{"compound": "LaY2Ga2", "space_group": "Fmmm", "method": "DFT-r2SCAN", "electronic density of states near the Fermi level (within about 0.4 eV) [states/eV per atom]": 0.857}
{"compound": "HfZr4C4", "space_group": "I4/m", "system": "neutral Zr vacancy, 36-atom cell, from the pure elements", "method": "DFT-r2SCAN", "ΔEf [eV]": 6.93}
{"compound": "Ba2CdZnO2S2", "space_group": "P3m1", "system": "(11-20) surface, 6.1 Å film", "method": "DFT-HSE06", "surface formation energy [J m⁻²]": 0.50}
{"compound": "Co2NiSi3", "space_group": "P-3m1", "system": "(11-20) surface, 7.8 Å film", "method": "DFT (LDA)", "E_vac − EF [eV]": 5.07}
{"compound": "CsRbMg4Hg4As6", "space_group": "Fmmm", "method": "DFT-r2SCAN", "CsMg2Hg2As3–RbMg2Hg2As3 mixing energy (Pmmm endmembers as reference) [meV/atom]": 1.048}
{"compound": "CsMo3S3", "space_group": "P6_3/m", "method": "DFT-r2SCAN", "cell volume per atom [Å3/atom]": 24.3}
{"compound": "WPO5", "space_group": "C2/c", "system": "As substituting for O (site 2 of 3), 1 in 20", "method": "DFT-r2SCAN", "substitution energy E_sub [eV]": 5.06}
{"compound": "Hf3Ta3NbC7", "space_group": "P1", "system": "V_Hf (q = 0) (site 3 of 3), 28 atoms per supercell, pure elements as reference", "method": "rMS-RPBEl", "remark": "doubtful: it includes the strain energy of another functional's geometry", "ΔEf [eV]": 6.40}